* Ba2YAuO6 (barium yttrium gold oxide) (Fm-3m), neutral O vacancy defect (v_{O}), 40 atoms per supercell, pure elements as reference: DFT-LDA (remark: doubtful: it includes the strain energy of another functional's geometry) defect formation enthalpy ΔHf 2.2 eV